Calculated properties

CH3CNHCH3* dissociation to CH3CNHCH2* + H* at the (10-15) surface of ruthenium; optB88-vdW//rev-vdW-DF2 (remark: not checked against measurements); ΔE_rxn (species adsorbed separately): -0.23 eV
surface reaction MoO2F2(ads) + Zn(ads) → MoO2F(ads) + ZnF(ads) on Mo(110); rev-vdW-DF2 (remark: this method puts whole depositions too far uphill); ΔE_rxn (species adsorbed separately): 0.06 eV